At the PET-OMat-S (machine-learned potential) level, monoclinic CrPd2 intermetallic [P21/m, monoclinic] (-2.4% biaxial strain in the (001) plane) shows a volume per atom of 15 Å3/atom.
At the PET-MAD-S 1.6+D3(BJ) (machine-learned potential) level, triclinic C14H12N2S4 [P-1, triclinic] (at 2 GPa) shows a volume per atom of 10 Å3/atom.